Simulation summary

1. Al2AuPd3 in P2_1/m: DFT (r2SCAN) (remark: metallic, and in good metals electrons carry most of the heat) B/G 2.87, v_l 4.82 km/s, transverse elastic wave velocity v_t 2.35 km/s, v_m 2.64 km/s, Debye temperature T_D 320 K, amorphous limit of the lattice thermal conductivity 0.88 W m⁻¹ K⁻¹